DFT results

crystal, space group, case, method, remark, result, experimental value
CoWGe, "Pnma, #62", -, PBEsol, -, electronic density of states near the Fermi level (within about 0.4 eV) 0.739 states/eV per atom, -
PdCl2, "Pa-3, #205", -, PBEsol, -, electronic density of states near the Fermi level (within about 0.4 eV) 0.621 states/eV per atom, -
AlNi12P3, "P4/mmm, #123", P = 12 GPa, PBEsol, -, electronic density of states near the Fermi level (within about 0.4 eV) 0.693 states/eV per atom, -
Pt5S3Se6Te, "P3m1, #156", (0001) in-plane biaxial strain of +1.5%, HSE06+D3(BJ), -, electronic density of states near the Fermi level (within about 0.4 eV) 0.200 states/eV per atom, -
hexagonal Laves phase Co3Mn2Ge, -, -, LDA, -, electronic density of states near the Fermi level (within about 0.4 eV) 1.246 states/eV per atom; spin polarization near the Fermi level -38.66 %; highest spin magnetic moment among all atomic sites 3.269 μ_B, -
Pt5RhMg6, "Cmmm, #65", "uniaxial [010] strain of -4.5%, laterally clamped", BEEF-vdW, -, electronic density of states near the Fermi level (within about 0.4 eV) 0.259 states/eV per atom; strain energy 20.38 meV per atom; uniaxial stress (tension positive) -9.479 GPa, -
In5AgY6, "Cmmm, #65", uniaxially strained by +0.8% along [001], PBEsol, -, electronic density of states near the Fermi level (within about 0.4 eV) 0.662 states/eV per atom, -
Pt2Zr2Se5Te3, "P3m1, #156", -, TASK, -, electronic density of states near the Fermi level (within about 0.4 eV) 0.227 states/eV per atom, -
MoRbTeO6, "P312, #149", -, r2SCAN-L, -, electronic density of states near the Fermi level (within about 0.4 eV) 0.186 states/eV per atom, -
TiNiSi-type CoMnSi, -, (001) in-plane biaxial strain of +3%, AM05, -, electronic density of states near the Fermi level (within about 0.4 eV) 0.680 states/eV per atom; spin polarization near the Fermi level -23.31 %; highest spin magnetic moment among all atomic sites 2.889 μ_B, "unstrained CoMnSi (TiNiSi type, Pnma): ordered moment = 3 μB (for Mn, approximate)"
Sn2NiP3, "Cm, #8", -, LDA, -, electronic density of states near the Fermi level (within about 0.4 eV) 0.275 states/eV per atom, -
W4Cr9, R-3m, -0.8% biaxial strain in the (0001) plane, rVV10, -, electronic density of states near the Fermi level (within about 0.4 eV) 1.119 states/eV per atom, -
SnCo4Sc2Ge, "P4/nmm, #129", -, LDA, -, electronic density of states near the Fermi level (within about 0.4 eV) 0.668 states/eV per atom; spin polarization near the Fermi level 13.56 %; highest spin magnetic moment among all atomic sites 0.613 μ_B, -
triclinic WCuO4, "P-1, #2", "+2.4% (001) biaxial strain, out-of-plane dimension fixed", WC, -, electronic density of states near the Fermi level (within about 0.4 eV) 0.423 states/eV per atom, -
Zn3Pt12Cr, "P4/mmm, #123", (001) in-plane biaxial strain of -1%, LDA (VWN), -, electronic density of states near the Fermi level (within about 0.4 eV) 0.838 states/eV per atom; spin polarization near the Fermi level 17.10 %; highest spin magnetic moment among all atomic sites 2.168 μ_B, -
In3Cu4Ni4Au, "P3m1, #156", P = 3 GPa, r2SCAN, -, electronic density of states near the Fermi level (within about 0.4 eV) 0.452 states/eV per atom, -
Sn2Fe2Ag4Se7S, "Pm, #6", -, LDA, -, electronic density of states near the Fermi level (within about 0.4 eV) 0.441 states/eV per atom; highest spin magnetic moment among all atomic sites 3.028 μ_B, -
Pb2Mn, "I4/mcm, #140", -, r2SCAN, not the ground state, electronic density of states near the Fermi level (within about 0.4 eV) 0.585 states/eV per atom; spin polarization near the Fermi level -33.32 %; highest spin magnetic moment among all atomic sites 4.220 μ_B, -
Cr8VTaHf2, "P-4m2, #115", -, PBEsol, -, electronic density of states near the Fermi level (within about 0.4 eV) 0.793 states/eV per atom; Voigt–Reuss–Hill shear modulus 84.71 GPa; isotropic Young's modulus in the Voigt–Reuss–Hill (VRH) scheme 226.1 GPa; second-order elastic constant C11 344.4 GPa; second-order elastic constant C12 162.9 GPa; second-order elastic constant C13 176.7 GPa, -
Co2Zr8N, "C2/m, #12", uniaxially strained by +2.4% along [010], vdW-DF, "doubtful: the average over energy may be far from the value at the Fermi level itself, and can even change the other way", electronic density of states near the Fermi level (within about 0.4 eV) 0.964 states/eV per atom, -
Pt8Co2Mn, "C2/m, #12", -, MS-PBEl, -, electronic density of states near the Fermi level (within about 0.4 eV) 0.818 states/eV per atom; spin polarization near the Fermi level -1.80 %; highest spin magnetic moment among all atomic sites 3.903 μ_B, -
Au9CuAg2, "C2/m, #12", (100) in-plane biaxial strain of -0.75%, r2SCAN, -, electronic density of states near the Fermi level (within about 0.4 eV) 0.263 states/eV per atom; strain energy 1.127 meV per atom; ⟨σ∥⟩ (tension positive) -1.407 GPa, -
Ta6MoW4Ni, Imm2, -, r2SCAN, -, electronic density of states near the Fermi level (within about 0.4 eV) 0.692 states/eV per atom, -
LaNbVSi2C, P4/mmm, at 10 GPa, PBEsol, -, electronic density of states near the Fermi level (within about 0.4 eV) 0.567 states/eV per atom, -
Ru2CaBa3O9, "P-3m1, #164", -, r2SCAN, -, electronic density of states near the Fermi level (within about 0.4 eV) 0.604 states/eV per atom, -
Ni8As2P, "C2/m, #12", (001) in-plane biaxial strain of -0.8%, r2SCAN, -, electronic density of states near the Fermi level (within about 0.4 eV) 0.538 states/eV per atom; strain energy 1.090 meV per atom; ⟨σ∥⟩ (tension positive) -1.952 GPa, -
CrMo2WC4, "Pmm2, #25", "Pmm2 chemical order, 22% hetero-pairs", PBEsol, -, electronic density of states near the Fermi level (within about 0.4 eV) 0.260 states/eV per atom; energy relative to the Pmm2 ordering with 44% unlike pairs 0.597 meV per atom, -
Y5LaAs6, "C2/m, #12", (010) in-plane biaxial strain of +2%, HSE06, -, electronic density of states near the Fermi level (within about 0.4 eV) 0.060 states/eV per atom, -
Sn2PN3, "P2_1, #4", -, PBEsol, -, electronic density of states near the Fermi level (within about 0.4 eV) 0.194 states/eV per atom, -
IrMnSrAs2, "F222, #22", "uniaxial [001] strain of +1.6%, laterally clamped", optPBE-vdW, -, electronic density of states near the Fermi level (within about 0.4 eV) 0.533 states/eV per atom; highest spin magnetic moment among all atomic sites 2.738 μ_B; strain energy 1.188 meV per atom; uniaxial stress (tension positive) 1.318 GPa, -
Ga3La, "I4/mmm, #139", -, PBEsol+SOC, -, electronic density of states near the Fermi level (within about 0.4 eV) 0.600 states/eV per atom, -
Ni4Hf8As3P, "Cm, #8", (001) in-plane biaxial strain of -0.75%, PBEsol, -, electronic density of states near the Fermi level (within about 0.4 eV) 0.643 states/eV per atom; strain energy 1.703 meV per atom; ⟨σ∥⟩ (tension positive) -2.294 GPa, -